Computed values

SevenNet-l3i5 (machine-learned potential) gives a neutral N interstitial defect in YPd₉In₂ (P4/mmm, #123) (relative to the pure elements, supercell of 24 atoms) an E_f of 1.45 eV.
DFT (r2SCAN) gives Au substituting for Pt in Nb2PtSi2 (P4/mbm) (1 in 6) a unit-cell edge length a of 6.394 Å, a lattice parameter c of 3.717 Å, an average nearest-neighbor distance at the 4-coordinate dopant site of 2.557 Å and a change in average atomic volume of 0.524 %.
hybrid DFT (HSE06) predicts that the Bi₂O₃(010) surface (Pbcn, #60) (d_slab = 5.2 Å) has an average nearest-neighbour interatomic distance of 2.089 Å, a geometric slab thickness excluding atomic radii of 4.874 Å and a shortest nearest-neighbor distance of 2.052 Å.
hybrid DFT (HSE06) predicts that a neutral O interstitial defect in Ga₇AlN₆P₂ (Pm, #6) (32-atom supercell) (remark: doubtful) has a theoretical largest spacing between adjacent energy levels near the Fermi level of 0.695 eV.
r2SCAN+SOC gives the ScZr₄Cu(110) surface (P4/mmm, #123) (d_slab = 4.5 Å) (remark: doubtful: it includes the strain energy of another functional's geometry) a surface energy σ of 1.46 J/m2.
DFT (PBEsol) predicts that Pd₅AgSn₃ (P6₃/mcm, #193) has a bulk modulus B of 154 GPa.
DFT (r2SCAN) gives the BaTlSb(10-10) surface (P6₃mc, #186) (d_slab = 16.7 Å) an ionization energy of 3.30 eV.
DFT (r2SCAN) predicts that Cl incorporated on the Se sublattice (4-fold site) in Rh₄InSe₈ (I-4m2, #119) (on 1 of 16 sublattice sites) has a unit-cell edge length a of 7.511 Å, a lattice parameter c of 10.63 Å, an average nearest-neighbor distance at the 4-coordinate dopant site of 2.648 Å and a change in average atomic volume of 0.678 %.
DFT (r2SCAN) gives Hg incorporated on the Ga sublattice in AgCuInGaTe₄ (I-4, #82) (with 12.5% mercury) a unit-cell edge length a of 6.288 Å, a lattice parameter c of 12.40 Å, an average nearest-neighbor distance at the 4-coordinate dopant site of 2.806 Å and a change in average atomic volume of 0.500 %.
DFT (PBEsol) predicts that a neutral Y-on-Ir antisite in Y3Ir2Ga9 (C2/m) (28-atom cell) has a DOS near EF (about ±0.4 eV) of 0.342 states/eV per atom.
hybrid DFT (HSE06) gives TaNb₂Mo₈ (C2/m, #12) a DOS near EF (about ±0.4 eV) of 0.417 states/eV per atom.
mBEEF predicts that BaSrSn2F12 (R-3m) has a CBM effective mass of 0.66 m0.